{"formula": "Sn3HfS4Se4", "sg": "Cm", "case": "2D sheet, 2 ML", "xc": "HSEsol+SOC", "calculated min. direct gap [eV]": 1.192}
{"formula": "GeO2", "sg": "C2/m", "case": "(001) surface, 10.6 Å film", "xc": "r²SCAN", "calculated min. direct gap [eV]": 3.410, "measured": "bulk GeO2 (rutile, P42/mnm): band gap 4.6 eV"}
{"formula": "ordered SnS0.2Se0.8(100) surface", "sg": "I4/mmm", "case": "thickness t = 4.2 Å", "xc": "r²SCAN", "calculated min. direct gap [eV]": 1.572}
{"formula": "ZnBe2Se3(010) surface", "sg": "Cc", "case": "thickness t = 16.9 Å", "xc": "HSEsol", "calculated min. direct gap [eV]": 3.616}
{"formula": "Bi2PbPo4", "sg": "R-3m", "xc": "HSE06", "calculated min. direct gap [eV]": 0.272}
{"formula": "MgLa2ZrO6", "sg": "P21/c", "case": "(010) surface, 11.5 Å film", "xc": "HSE06", "calculated min. direct gap [eV]": 4.846}
{"formula": "HfZrS2Se2", "sg": "Cm", "case": "sheet, 2 layers", "xc": "sX-LDA", "calculated min. direct gap [eV]": 1.075}
{"formula": "YHOSe(110) surface", "sg": "P2_1/m", "case": "thickness t = 12.5 Å", "xc": "r2SCAN+D3(BJ)", "calculated min. direct gap [eV]": 2.357}